When adsorbed CH2OH on Mo(110) with preadsorbed F at 7.1 atoms/nm² (1.12 nm² cell) is calculated with rev-vdW-DF2 (remark: the layer rearranges into a higher form than its reference, and a lower one may exist), the shortest interfacial C–Mo bond, adsorbate C to surface Mo is 2.27 Å, the shortest interfacial O–Mo bond, adsorbate O to surface Mo is 2.22 Å, the maximum C–H bond distance in the adsorbate is 1.11 Å, the length of the C–O bond in the adsorbed state is 1.49 Å and the length of the O–H bond in the adsorbed state is 0.98 Å.